Calculated properties

hexagonal Ge2Sb2Te5, hole carriers by HSE06 + spin-orbit coupling → 600 K Seebeck coefficient when doped to 1e+21 carriers per cubic centimeter 63 uV/K
57R-SiC (space group R3m), electrons by r2SCAN + spin-orbit coupling → 600 K Seebeck coefficient when doped to 1e+18 carriers per cubic centimeter -535 uV/K, 600 K Seebeck coefficient when doped to 1e+19 carriers per cubic centimeter -338 uV/K, 600 K Seebeck coefficient when doped to 1e+20 carriers per cubic centimeter -165 uV/K, 600 K Seebeck coefficient when doped to 1e+21 carriers per cubic centimeter -74 uV/K